First-principles data

reaction MoCpN* + H* → MoN* + CpH* on Mo/N-terminated β-Mo2N(001) by RPBE//rev-vdW-DF2 (remark: this method puts whole depositions too far uphill) → reaction energy E_rxn, non-interacting separate adsorbates 0.98 eV
Ta(CH3O)4(NH3)* dissociation into Ta(CH3O)3(NH3)* + CH3O* on the nitrogen-terminated (10-11) surface of ε-TaN by optB88-vdW//rev-vdW-DF2 (remark: this method puts whole depositions too far uphill) → reaction energy E_rxn, non-interacting separate adsorbates -0.49 eV
the reaction AlCl3I* → AlCl3* + I* on Al/Cu-terminated θ-CuAl2(101) by RPBE//rev-vdW-DF2 (remark: this method puts whole depositions too far uphill) → reaction energy E_rxn, non-interacting separate adsorbates -0.89 eV
GeS2 in the amorphous state, reaction Ge-S + H2 → Ge-H + H-S of one molecule with one Ge-S bond, one typical bond, r = 2.26 Å, θ(Ge–S–Ge) = 83°, nearest neighbors of attacked Ge: 4 S, of leaving S: 2 Ge by rev-vdW-DF2 on r²SCAN+rVV10 geometries (remark: the same calculation in r2SCAN+rVV10 missed its lab check on reaction energies; a learned potential made the glass) → overall reaction energy from the free gas molecule and guest-free glass to the product (negative if downhill) 0.50 eV
the reaction CoH(PF3)* → CoH* + PF3* on Co/Si-terminated CoSi2(110) by RPBE//rev-vdW-DF2 (remark: this method puts whole depositions too far uphill) → reaction energy E_rxn, non-interacting separate adsorbates -0.79 eV
TMS-functionalized amorphous SiO2 with 2.1 O-TMS groups/nm² and 2.1 OH groups/nm², etch step (*O)3Si(OH) + HF(g) + H2O(g) → (*O)2SiF(OH) + *OH + H2O(g) (HF breaking the Si-O back bond, with H2O as the proton's relay), scission of the 1.61 Å bond at the Si with starting Si-O bonds of 1.60, 1.61, 1.62 and 1.65 Å, in-plane cell area 1.45 nm² by rev-vdW-DF2//r²SCAN+rVV10 (remark: not checked against measurements; one patch of a glass that a learned potential made; one site of one small amorphous model; the product is barely a minimum) → energy change on forming the adsorbed products from the separated reactants 0.40 eV
the reaction SiF2CH3* → SiFCH3* + F* on Si/Ti-terminated Ti5Si3(0001) by rev-vdW-DF2 (remark: not checked against measurements; the program warned about an electronic state) → reaction energy E_rxn, non-interacting separate adsorbates -0.80 eV
(001) surface of SnF4, ligand transfer F* + BCl3 → Cl* + BFCl2, which hands Cl to a top Sn atom (originally bonded to 6 F; already with 1 Cl in place of as many F), surface area of 1.65 nm² per cell by HSE06-D3(BJ)//r²SCAN+rVV10 (remark: not checked against measurements; the product has a lower form) → ΔE (separated reactants → separated products) 1.09 eV, E_des of the gaseous product 0.59 eV
reaction HfCpNCl2* → HfCpCl2* + N* on Hf/N-terminated HfN(100) by r²SCAN+rVV10//rev-vdW-DF2 (remark: this method puts whole depositions too far uphill) → reaction energy E_rxn, non-interacting separate adsorbates 1.87 eV
Si(CH3)3(OH)* → Si(CH3)2(OH)* + CH3* on W(110) by rev-vdW-DF2 (remark: not checked against measurements) → reaction energy E_rxn, non-interacting separate adsorbates -1.02 eV
β-phase Si3N4 (0001) surface functionalized with NH2 at 6.0 groups/nm² and NH at 6.0 groups/nm², etch step (*N)2Si(OH)2 + H2O(g) + H2O(g) → (*N)Si(OH)3 + *NH + H2O(g) (H2O breaking the Si-N back bond, with a second H2O as the proton's relay; once the site has reacted with 1 H2O; the site also has a dative bond to *NH2), simulation cell of 1.50 nm² by rev-vdW-DF2//r²SCAN+rVV10 (remark: not checked against measurements; other bonds change too) → ΔE_rxn (separated reactants → separated products, best site found) -1.49 eV
Al(CH3CH(CH2)CH3)(Cp)(ads) → Al(CH3CH(CH2)CH3)(ads) + Cp(ads) on NiAl(100) (Al termination) by RPBE//rev-vdW-DF2 (remark: this method puts whole depositions too far uphill; an adsorbate's ring lies on the surface, and has nearly left its metal) → reaction energy E_rxn, non-interacting separate adsorbates -1.32 eV
reaction Zr(C2H5)Br3* → ZrBr3* + C2H5* on Al-terminated D0₂₃-ZrAl3(110) by rev-vdW-DF2 (remark: this method puts whole depositions too far uphill) → reaction energy E_rxn, non-interacting separate adsorbates 0.38 eV
dissociation of adsorbed Ir(CF3C(O)CC(CF3)O)(CO)2 into adsorbed Ir(CO)2 and adsorbed CF3C(O)CC(CF3)O on Ir(100) by rev-vdW-DF2 (remark: this method puts whole depositions too far uphill) → reaction energy E_rxn, non-interacting separate adsorbates -0.46 eV
the reaction C2H5* → CH3* + CH2* on Al/Cu-terminated η2-CuAl(001) (axes b < c < a) by optB88-vdW//rev-vdW-DF2 (remark: not checked against measurements) → reaction energy E_rxn, non-interacting separate adsorbates -0.07 eV
hydroxylated monoclinic ZrO2(-111), with 2.3 terminal OH, 2.3 bridging OH and 2.3 H2O per nm², reaction O-H* + MoO2Cl2 → O-MoO2Cl* + HCl (first ligand exchange), in-plane supercell area of 1.33 nm² by RPBE//r²SCAN+rVV10 (remark: not checked against measurements; other bonds change too) → reaction energy with reactants and products at infinite separation -0.10 eV, pre-desorption reaction energy E_rxn (vs. separated reactants) -0.11 eV, gaseous product desorption energy 0.00 eV
splitting of surface-bound CH2C(O)CHCCH into surface-bound CH2CCHCCH and O on the Al/Ir-terminated (110) face of IrAl already carrying 11.7 adsorbed aluminum atoms per square nanometer, in-plane cell area 1.02 nm² by rev-vdW-DF2 (remark: not checked against measurements; the surface itself rearranges; an adsorbed state may be short-lived) → reaction energy E_rxn, non-interacting separate adsorbates -0.82 eV
otherwise uncovered germanium (001) surface with 2×1 periodicity, reaction GaCH3* → Ga* + CH3* (decomposition of an adsorbed fragment; the group's CH3 moves to a surface Ge atom that is two bonds from its site) bridging the two atoms of one dimer (Ge and Ge), A = 2.56 nm² per surface cell by RPBE//r²SCAN+rVV10 (remark: not checked against measurements; the initial surface has a lower form; the surface rearranged as it relaxed) → E_rxn -0.74 eV
Si0.5Ge0.5(100)-(2×1), with one Cl on each dimer atom, etch step (*Ge)GeCl3 + *Si-Cl → *Ge-*Si + GeCl4(g), where the two that stay were already bonded before the step (GeCl4 leaving, with a neighbour's Cl; once the site has reacted with 2 HCl), at the Ge that starts bonded to Cl at 2.15, Cl at 2.15, Cl at 2.16 and Ge at 2.49 Å, whose 2.49 Å bond breaks, 1.22 nm² cell by HSE06-D3(BJ)//r²SCAN+rVV10 (remark: r2SCAN+rVV10 missed its lab check on desorption; includes the strain of a crowded layer; may include the relief of strain in an etched pit; one random arrangement of the alloy) → reaction energy ΔE with the products at infinite separation 2.10 eV
Ru(10-10) with 6.5 Cl/nm² on the terrace, etch step *RuCl3 + *Cl → RuCl4(g) (the Ru is an adatom, and takes Cl from the terrace), surface area of 0.92 nm² per cell by r²SCAN+rVV10 (remark: not checked against measurements; a structure isn't fully relaxed; r2SCAN+rVV10's magnetism here may be an artefact; the open-shell product is less sure) → ΔE_rxn (to separated products) 5.77 eV, E_des of the gaseous product 5.66 eV
loss of one CH3CH(CH2)CH3 ligand from Al(CH3CH(CH2)CH3)2F* to form Al(CH3CH(CH2)CH3)F* and CH3CH(CH2)CH3* on aluminum-terminated Ni2Al3(10-11) by rev-vdW-DF2 (remark: this method puts whole depositions too far uphill) → reaction energy E_rxn, non-interacting separate adsorbates -0.18 eV
otherwise clean Si(001)-(2×1) with rebonded SB step edges, reaction SiCl3* → SiCl2* + Cl* (decomposition of an adsorbed fragment; the group's Cl moves to a surface Si atom that is two bonds from its site, and its Si atom bonds to a surface Si atom that is bonded to its site) at two neighbouring rebonded atoms at a step's foot (Si-SiCl3 and Si-Cl), A = 4.73 nm² per surface cell by rev-vdW-DF2//r²SCAN+rVV10 (remark: not checked against measurements; a bare dimer is flat rather than buckled in some state; its electronic state is in doubt; the steps were kept buckled, though a level form with spins is lower in some methods) → E_rxn -0.55 eV, reaction energy to the product, at the best site found -0.44 eV
step in which adsorbed CH2C and adsorbed O react to give adsorbed CHC and adsorbed OH on Rh(100) by RPBE//rev-vdW-DF2 (remark: not checked against measurements) → reaction energy E_rxn, non-interacting separate adsorbates -0.21 eV
bond scission in SiBrCH3* to give CH3* and SiBr* on ZrSi2(021) with Si termination (axis convention c < a < b) by r²SCAN+rVV10//rev-vdW-DF2 (remark: not checked against measurements) → reaction energy E_rxn, non-interacting separate adsorbates -0.61 eV